| Compound | Symmetry | System | Functional | Remark | Result |
|---|---|---|---|---|---|
| TiCuSn | P6_3mc, No. 186 | - | r2SCAN | - | Ti-site μ_spin magnitude (incl. SOC) 0.43 μB |
| SrSnGeO5 | C2/c, No. 15 | (110) face, terminated by O over Sr, from the bulk band edges | r2SCAN | - | VBM depth below vacuum 7.7 eV |
| RbGe3As3 | Pnma, No. 62 | N-for-As substitution (N(As)), 4c position, (x, y, z) = (0.12, 0.25, 0.42), growth chemical potentials minimizing the defect's E_form | r²SCAN+rVV10 with HSE06 band edges | - | formation energy in the 0 charge state with the Fermi level at the valence band maximum 1.74 eV; formation energy in the -2 charge state with the Fermi level at the valence band maximum 4.38 eV |
| ZnBr2 | I41/acd | Mn on Zn's site | DD-RSH-CAM | - | E(0/+1) - E_VBM 0.03 eV; E_CBM - E(0/+1) 6.12 eV; E(−2/0) - E_VBM 5.70 eV; E_CBM - E(−2/0) 0.45 eV |
| alpha-Al2O3 | - | H-vacancy pair (H(i)–V(Al)) | PBE0 | the host may rearrange around v_Al–H_i(-4); v_Al–H_i(-4) may not be converged; v_Al can rearrange into a lower defect | pairing energy (V(Al)[−3] + H(i)[−1] -> (V(Al)–H(i))[−4], energy cost of separating the pair) -0.74 eV |
| MnSiS4 | C2/m, No. 12 | - | r²SCAN+rVV10 | - | energy cost of exfoliation per unit area (ΔE_exf) 18.4 meV/Å^2; energy of exfoliation 58 meV/atom; ionization potential of the 2D sheet 6.28 eV; monolayer EA 5.45 eV |
| InGa3N4 | Cm, No. 8 | (010) face, terminated by InGa3N4 over InGa3N4, from the bulk band edges | r2SCAN | - | VBM depth below vacuum 5.6 eV |
| quartz (SiO2) | P3_221, No. 154 | Li-Ga pair (Li(i)–Ga(Si)) | HSE06 | Ga_Si–Li_i(-2) can rearrange into a lower defect; the host may rearrange around Ga_Si–Li_i(-2); some electrons of Ga_Si–Li_i(-2) may be the host's own; Ga_Si–Li_i can rearrange into a lower defect | metastable E(−2/−1) - E_VBM 6.74 eV; metastable E_CBM - E(−2/−1) 1.04 eV |
| Zr0.975Ge0.025O2 | P21/c | random alloy | r2SCAN | - | formation energy from the elements -3.7 eV per atom |
| cinnabar-type HgSe | - | Br-for-Se substitution (Br(Se)) | r²SCAN+rVV10 with HSE06 band edges | further charges may be stable | E(0/+1) - E_VBM 1.41 eV; E_CBM - E(0/+1) 0.02 eV |
| HfZrO4 | Pc, No. 7 | H-vacancy pair (H(i)–V(Hf)), ordered alloy | HSE06 | v_Hf–H_i(-5) may not be converged | total spin moment for q = -5 0 μB |
| CuAlCOCl4 | P-1, No. 2 | (011) face, terminated by O (out of OCl) over C, Cl (out of OCl) and Cu | r²SCAN+rVV10 | - | E_surf 0.1 J/m2 |